- hydroxylated (101) face of α-cristobalite SiO2 with 4.9 OH nm⁻² present as single silanols, gain peak (mostly the twist of CH2 bonded to two C; the lower in wavenumber of 2 such) in the infrared difference spectrum (after less before, reacting groups only, field normal to the surface, 20 cm-1 line width) of the step O-H* + Ir(EtCp)(cod) → O-Ir(cod)* + EtCpH (cod = 1,5-cyclooctadiene), lateral cell size 1.6 nm²: r²SCAN+rVV10 (remark: such values missed their lab check in r2SCAN+rVV10; the product may have lower forms) harmonic wavenumber 1179 cm-1